ωB97M(2)//PBE0-D3(BJ) run on gas-phase reaction GeHMe3 → GeMe3 + H finished: bond dissociation enthalpy (BDE) at 298 K = 361.1 kJ mol⁻¹
PBE0-D3(BJ) run on gas-phase reaction TaCl4(NH2) → TaCl4 + NH2 (remark: not checked against measurements) finished: bond dissociation enthalpy (BDE) at 298 K = 346.2 kJ mol⁻¹, ΔrS(298 K, 1 bar) = 170 J/(mol K)
PBE0-D3(BJ) run on gas-phase reaction IrI3 → IrI2 + I (remark: not checked against measurements; a ground state's spin is unsure; spin-orbit coupling is treated only roughly) finished: bond dissociation enthalpy (BDE) at 298 K = 170.3 kJ mol⁻¹, ΔrS(298 K, 1 bar) = 105 J/(mol K)
ωB97M-V//PBE0-D3(BJ) run on gas-phase reaction GaF2(OH) → GaF2 + OH (remark: not checked against measurements) finished: bond dissociation enthalpy (BDE) at 298 K = 409.0 kJ mol⁻¹, ΔG (298 K, 1 bar) = 365 kJ mol⁻¹, ΔG (500 K, 1 bar) = 334 kJ mol⁻¹, ΔG (700 K, 1 bar) = 304 kJ mol⁻¹